Simulation summary

Q: What does PBEsol, with the gap widened to HSE06's give for CdGaAsS (R3m)?
A: The optical dielectric constant ε<sub>∞</sub> with the gap opened to match HSE06 is 8.8 and the total (electronic + ionic) dielectric constant with the gap shifted to that of HSE06 is 12.1.

Q: What does r2SCAN give for CsGaBr<sub>4</sub> (Pnma)?
A: The enthalpy of formation is -1.43 eV atom⁻¹.

Task: estimate the PBEsol result for Zr6PdZn (Pm-3).
Answer: enthalpy of formation -0.24 eV atom⁻¹

Q: What does r2SCAN, from the Fermi surface give for SrAl<sub>3</sub> (P6<sub>3</sub>/mmc)?
A: The average unscreened plasma frequency is 3.99 eV.